DFT results

vdW-DF3-opt2 run on ordered Mg0.2Hg0.4Zn0.4Se (#119) finished: volume = 26.2 Å³ per atom
AM05 run on Y3MgC (#221) (remark: doubtful: the average over energy may be far from the value at the Fermi level itself, and can even change the other way) finished: density of states within about 0.2 eV of the Fermi level = 1.386 states/eV per atom
DD-RSH-CAM run on KSe (P63/mmc) finished: theoretical band gap = 3.08 eV
PET-MAD-S 1.6 (machine-learned potential) run on AgCsSe (#129) finished: volume = 30.6 Å³ per atom
DFT (LDA) run on AlHf2 (#140) finished: volume = 19.2 Å³ per atom
mBEEF run on Pb2Bi2STe4 (R3m) (remark: doubtful: it includes the strain energy of another functional's geometry) finished: energy of formation = -0.27 eV per atom
HSE06+D3 run on CIN (R3m), at 3 GPa finished: lowest optical phonon at the zone centre (negative if imaginary) = 171.6 cm⁻¹
PET-MAD-S 1.6 (machine-learned potential) run on SnVZr (#129) finished: shear modulus (Hill average) = 39.61 GPa, Young's modulus (Hill average) = 107.1 GPa, elastic constant C11 = 131.0 GPa, elastic constant C12 = 117.5 GPa, elastic constant C13 = 100.5 GPa, elastic constant C33 = 196.7 GPa
evGW0@r2SCAN run on Al6PAs5 (#115), pressurized to 1 GPa finished: theoretical band gap = 1.99 eV
DFT-r2SCAN run on Nb2TiMo2 (I4/mmm) finished: resistivity times mean free path, ρλ (along c) = 9.894 10⁻¹⁶ Ω m²
DFT-PBEsol run on strontium scandate (#11) finished: volume = 13.6 Å³ per atom
DFT-PBEsol run on WTi2Si6 (#21) finished: volume = 13.6 Å³ per atom
DFT-PBEsol run on Ga3BNP3 (Amm2) finished: lowest optical phonon at the zone centre (negative if imaginary) = 94.38 cm⁻¹
PET-OMat-S (machine-learned potential) run on Ga3AsN2 (#119) finished: volume = 15.1 Å³ per atom
DFT-HSE06 run on AuPdTi2 (#225), at the lattice parameters of Sc2PdAu finished: net moment = 0.80 μB per atom
DFT-HSE06 run on CaRbCsBrI3 (#44) (remark: without LO-TO splitting) finished: top optical phonon = 203 cm⁻¹